DFT results

monoclinic magnesium zinc sulfide MgZn₂S₃ (Cc, No. 9), temperature: 300, mass of: Mg, mass: 65.4 by Boltzmann equation in r2SCAN, with Mg's mass set to 65.4 -> share of the heat-carrying phonons' scattering that is by four-phonon collisions at 300 K by the Boltzmann equation in r2SCAN, with one element's mass changed 17.1 %, free path beyond which half of the heat is carried at 300 K by the Boltzmann equation in r2SCAN, with one element's mass changed 237.1 nm, lattice thermal conductivity along a at 300 K by the Boltzmann equation in r2SCAN, with one element's mass changed 24.28 W/(m K), lattice thermal conductivity along b at 300 K by the Boltzmann equation in r2SCAN, with one element's mass changed 22.78 W/(m K), lattice thermal conductivity along c at 300 K by the Boltzmann equation in r2SCAN, with one element's mass changed 23.67 W/(m K)
monoclinic magnesium cadmium telluride MgCd₂Te₃ (Cc, No. 9), temperature: 300, mass of: Cd, mass: 200.6 by Boltzmann equation in r2SCAN+rVV10, with Cd's mass set to 200.6 -> share of the heat-carrying phonons' scattering that is by four-phonon collisions at 300 K by the Boltzmann equation in r2SCAN, with one element's mass changed 21.0 %, free path beyond which half of the heat is carried at 300 K by the Boltzmann equation in r2SCAN, with one element's mass changed 167.4 nm, lattice thermal conductivity along a at 300 K by the Boltzmann equation in r2SCAN, with one element's mass changed 2.42 W/(m K), lattice thermal conductivity along b at 300 K by the Boltzmann equation in r2SCAN, with one element's mass changed 2.29 W/(m K), lattice thermal conductivity along c at 300 K by the Boltzmann equation in r2SCAN, with one element's mass changed 2.59 W/(m K)
monoclinic Mg₂Cd₂TeSe₃ (C2, No. 5), temperature: 300, mass of: Mg, mass: 65.4 by Boltzmann equation in r2SCAN+rVV10, with Mg's mass set to 65.4 -> share of the heat-carrying phonons' scattering that is by four-phonon collisions at 300 K by the Boltzmann equation in r2SCAN, with one element's mass changed 17.0 %, free path beyond which half of the heat is carried at 300 K by the Boltzmann equation in r2SCAN, with one element's mass changed 91.4 nm, lattice thermal conductivity along a at 300 K by the Boltzmann equation in r2SCAN, with one element's mass changed 4.44 W/(m K), lattice thermal conductivity along b at 300 K by the Boltzmann equation in r2SCAN, with one element's mass changed 4.31 W/(m K), lattice thermal conductivity along c at 300 K by the Boltzmann equation in r2SCAN, with one element's mass changed 4.41 W/(m K)
monoclinic Zn₃SeS₂ (Cc, No. 9), temperature: 300, grain: 20, mass of: Se, mass: 32.1 by Boltzmann equation in r2SCAN, with Se's mass set to 32.1 -> share of the heat-carrying phonons' scattering that is by four-phonon collisions at 300 K by the Boltzmann equation in r2SCAN, with one element's mass changed 20.9 %, free path beyond which half of the heat is carried at 300 K by the Boltzmann equation in r2SCAN, with one element's mass changed 294.5 nm, lattice thermal conductivity along a at 300 K by the Boltzmann equation in r2SCAN, with one element's mass changed 29.99 W/(m K), lattice thermal conductivity along b at 300 K by the Boltzmann equation in r2SCAN, with one element's mass changed 27.29 W/(m K), lattice thermal conductivity along c at 300 K by the Boltzmann equation in r2SCAN, with one element's mass changed 29.37 W/(m K), mean lattice thermal conductivity in grains of 20 nm at 300 K by the Boltzmann equation in r2SCAN, with one element's mass changed 3.77 W/(m K)
tetragonal silver mercury indium telluride Ag₃Hg₂In₃Te₈ (P4̄, No. 81), temperature: 300, grain: 20, mass of: Hg, mass: 112.4 by Boltzmann equation in r2SCAN+rVV10, with Hg's mass set to 112.4 -> share of the heat-carrying phonons' scattering that is by four-phonon collisions at 300 K by the Boltzmann equation in r2SCAN, with one element's mass changed 36.7 %, free path beyond which half of the heat is carried at 300 K by the Boltzmann equation in r2SCAN, with one element's mass changed 32.5 nm, lattice thermal conductivity along a at 300 K by the Boltzmann equation in r2SCAN, with one element's mass changed 0.91 W/(m K), lattice thermal conductivity along b at 300 K by the Boltzmann equation in r2SCAN, with one element's mass changed 0.91 W/(m K), lattice thermal conductivity along c at 300 K by the Boltzmann equation in r2SCAN, with one element's mass changed 0.87 W/(m K), mean lattice thermal conductivity in grains of 20 nm at 300 K by the Boltzmann equation in r2SCAN, with one element's mass changed 0.46 W/(m K)
monoclinic Mg₃Se₂S (Cc, No. 9), temperature: 300, mass of: Se, mass: 127.6 by Boltzmann equation in r2SCAN+rVV10, with Se's mass set to 127.6 -> share of the heat-carrying phonons' scattering that is by four-phonon collisions at 300 K by the Boltzmann equation in r2SCAN, with one element's mass changed 9.8 %, free path beyond which half of the heat is carried at 300 K by the Boltzmann equation in r2SCAN, with one element's mass changed 131.4 nm, lattice thermal conductivity along a at 300 K by the Boltzmann equation in r2SCAN, with one element's mass changed 10.29 W/(m K), lattice thermal conductivity along b at 300 K by the Boltzmann equation in r2SCAN, with one element's mass changed 8.51 W/(m K), lattice thermal conductivity along c at 300 K by the Boltzmann equation in r2SCAN, with one element's mass changed 9.99 W/(m K)